DFT results

According to r2SCAN+rVV10, the reaction Sc-O + H2O → Sc-OH + H-O of one molecule with one Sc-O bond in a-Sc2O3 (at one 2.14 Å bond picked as typical, with the attacked Sc bonded to 6 O, and the leaving O to 4 Sc at angles of 97°, 98° and 118° to the bond, before the molecule comes) (remark: a learned potential made the glass) has a Bader effective charge of the Sc being attacked of 2.07 e and a Bader charge of the leaving oxygen of -1.37 e.